DFT results

DFT (r2SCAN) predicts that a sheet of YLuCl6 (+1.5% biaxial strain in its plane) has a lowest zone-centre optic mode frequency (negative when imaginary) of 57.20 cm⁻¹.
MACE-MPA-0 (machine-learned potential) predicts that Ga3Al3N2As4 (P3m1) has a lowest zone-centre optic mode frequency (negative when imaginary) of 42.31 cm⁻¹.
PET-OMat-S (machine-learned potential) gives L12 Ni3Pd a lowest zone-centre optic mode frequency (negative when imaginary) of 164.1 cm⁻¹.
Vashishta (force field) gives zinc-blende InP (F-43m) (+1.2% biaxial strain in the (001) plane) a lowest zone-centre optic mode frequency (negative when imaginary) of 311.2 cm⁻¹.